Computed values

compound  space group  theory  remark  magnetic moment [μB per atom]
CsKPt  P6_3/mmc  r2SCAN+rVV10  -  0.00
La2CuGaO6  R-3  DFT (r2SCAN)  -  0.00
KFe2AsO5  R3  DFT (r2SCAN)  the magnetic order is undecided  0.00
K2MnAuBr6  P2_1/c  r2SCAN+U  -  0.40
Na2PdAs2  P2_1/c  DFT (r2SCAN)  -  0.00
Na5YO4  P2_12_12  DFT (r2SCAN)  -  0.00
CoMnPN3  Cc  r2SCAN+rVV10  -  0.00
Cr3(BO3)2  C2/m  r2SCAN+U  -  0.00
KCd4Bi3  R-3m  DFT (r2SCAN)  -  0.00
KNaS  Fddd  HSEsol  -  0.00
CoFeSiO4  Imma  r2SCAN+U  -  0.00
Fe4F13  Cm  PBE+U  -  0.06
cubic MgZrF6  -  hybrid DFT (HSE06)  -  0.00
RbTaF6  Cmcm  DFT (r2SCAN)  -  0.00
Ba2LaInSe5  Cmc2_1  DFT (r2SCAN)  -  0.00
NaMnO2  Cmc2_1  r2SCAN+U+rVV10  -  0.00
SrSO4·H2O  C2/c  r2SCAN+rVV10  -  0.00
Cs2Ac3SbPo4  R-3m  r2SCAN+rVV10  -  0.00
Sc7U2S10  Pm  DFT (r2SCAN)  -  0.00
La5Bi3  P6_3/mcm  r2SCAN+rVV10  the magnetic order is undecided  0.21
PtC6Te2  P-3m1  r2SCAN+rVV10  -  0.00
HfTiNbB6  P-6m2  DFT (r2SCAN)  -  0.00
(C4H8O2)(Cl2)  C2/m  revPBE+D3  -  0.00
LiEu2CuN2  P42/mnm  DFT (r2SCAN)  -  2.33